DFT results

| crystal | space group | theory | CBM effective mass [mₑ] |
|---|---|---|---|
| monoclinic C16H16N2O4Zn | P2/c | r2SCAN+rVV10 | 5.10 |
| orthorhombic Pr3IrO7 | Cmcm | DFT-r2SCAN | 3.50 |
| C7H3NO4Zn | Pna21 | r2SCAN+rVV10 | 6.10 |
| orthorhombic Ba2IrO5 | Pnma | DFT-r2SCAN | 3.10 |
| Pr2O3 | Ia-3 | DFT-r2SCAN | 0.58 |
| Rb2AcUTe4 | P2/m | r2SCAN+rVV10 | 0.53 |
| rhombohedral Cs4SrF6 | R-3c | DFT-r2SCAN | 0.52 |
| cubic K2Po | Fm-3m | r2SCAN+rVV10 | 0.27 |
| triclinic Rb4SnO4 | P-1 | DFT-r2SCAN | 0.43 |
| monoclinic Fe2OBr3 | C2/m | r2SCAN+U+rVV10 | 13.00 |
| triclinic C11H13NO3S | P-1 | r2SCAN+rVV10 | 9.50 |
| monoclinic Bi2MgTiO6 | P2_1/c | DFT-r2SCAN | 0.94 |
| monoclinic KLiCdS2 | C2/m | r2SCAN+rVV10 | 0.31 |
| monoclinic La3PO3 | C2/m | DFT-r2SCAN | 1.10 |
| tetragonal InTiMoO6 | P4_2nm | r2SCAN+U | 3.10 |
| rhombohedral YAuO2 | R-3m | DFT-r2SCAN | 0.44 |
| triclinic C20H8F12N2O8Ru2 | P-1 | r2SCAN+rVV10 | 3.90 |
| monoclinic Tl2NiCo3F12 | C2/m | r2SCAN+U | 9.70 |
| monoclinic CsLiUCl5 | C2/c | r2SCAN+U | 11.00 |
| monoclinic RbKMoSe4 | P2_1/m | r2SCAN+rVV10 | 1.80 |
| hexagonal NaY3SiS7 | P6_3 | DFT-r2SCAN | 1.00 |
| monoclinic K3NaHf2Se6 | C2/m | r2SCAN+rVV10 | 0.98 |
| monoclinic Ca2MnVO7 | Cm | r2SCAN+U | 3.60 |
| orthorhombic Ag5VS4Br2 | Amm2 | DFT-r2SCAN | 0.55 |
| KMgH2F | P4/mmm | DFT-r2SCAN | 0.45 |
| bandylite (Cu[B(OH)4]Cl) | - | DFT-r2SCAN | 33.00 |
| tetragonal NiPdUO6 | P4_2nm | r2SCAN+U | 4.80 |
| triclinic Sr2TiWO6 | P-1 | r2SCAN+U | 0.64 |
| trigonal NiFe2I6Br2 | P-3 | r2SCAN+U+rVV10 | 4.50 |
| monoclinic C6H5BrN2 | P2_1/c | r2SCAN+rVV10 | 4.00 |
| C12H14N2S6 | P-1 | r2SCAN+rVV10 | 5.90 |
| orthorhombic Ba2AlSbSe5 | Cmc2_1 | r2SCAN+rVV10 | 0.62 |